First-principles data

Compound	Symmetry	System	Method	Remark	Result
D0a MoNi₃	-	-	OFR2	-	density of states N(E) averaged over approximately EF ± 0.2 eV 0.785 states/eV per atom
monoclinic Ba₂BiSbO₆	-	(010) surface, 6.0 Å film	HSE06 hybrid DFT	-	mean nearest-neighbour distance 2.105 Å; film thickness (nucleus to nucleus) 4.765 Å; min. internuclear distance 1.889 Å
Ba₂NbO₄	I4/mmm, no. 139	(001) surface, 6.6 Å film	optPBE-vdW	-	work function Φ 2.40 eV
Mg4Zn4S7Se	Pm	neutral S vacancy (site 6 of 7), 32-atom cell, from the pure elements	r2SCAN meta-GGA	-	defect formation enthalpy ΔHf 4.42 eV
ordered Ge₀.₅Si₀.₅O₂	P4̄2₁m, no. 113	point defect Ge_Si⁰, 24-atom cell, from the pure elements	LAK	doubtful: it includes the strain energy of another functional's geometry	defect formation enthalpy ΔHf 3.22 eV
TiMo3C2N2	P3m1	neutral Ti-on-Mo antisite (site 1 of 3), 32-atom cell	DFT (PBEsol)	-	density of states N(E) averaged over approximately EF ± 0.4 eV 0.461 states/eV per atom; spin polarization near the Fermi level -0.87 %; net spin magnetization integrated over the cell 1.625 μB; maximum local spin moment 0.221 μB
Cu₂P	Fm3̄m, no. 225	(111) surface, 15.6 Å film	r²SCAN+D3(BJ)	-	surface energy γ 1.19 J/m^2
TiAl	Pmma, no. 51	(010) surface, 17.4 Å film	r²SCAN+D3(BJ)-ATM	-	density of states N(E) averaged over approximately EF ± 0.2 eV 0.965 states/eV per atom
CdHg2SeO6	P-1	(100) surface, 11.9 Å film	r²SCAN+rVV10	-	surface energy γ 0.91 J/m^2
Ti₃Cu₄Ge₂	P6̄2m, no. 189	(101̄0) surface, 15.9 Å film	r²SCAN+rVV10	-	density of states N(E) averaged over approximately EF ± 0.2 eV 0.554 states/eV per atom
K₂Sc₂As₂O	I4/mmm, no. 139	point defect V_As⁰, 35-atom cell, from the pure elements	r2SCAN meta-GGA	-	defect formation enthalpy ΔHf 3.19 eV
Ti₃Al	I4/mmm, no. 139	point defect V_Ti⁰ (site 1 of 2), 36-atom cell	r2SCAN meta-GGA	-	density of states N(E) averaged over approximately EF ± 0.4 eV 1.049 states/eV per atom